Computed values

Within GGA-PBEsol, the band of the Si-O stretch of OH bonded to Hf and Si (one mode per cell) at the reacting site before the step O-HfCl3* + MeNH2 → O-HfCl2(NHMe)* + HCl (earlier: HfCl4 binds at O-H and loses Cl as HCl) on α-cristobalite SiO2(101) with 4.9 single silanols per nm² (1.6 nm² cell) (remark: such values missed their lab check in r2SCAN+rVV10; less sure, as it couples to atoms that were held) is found to have a harmonic wavenumber of 807 cm-1.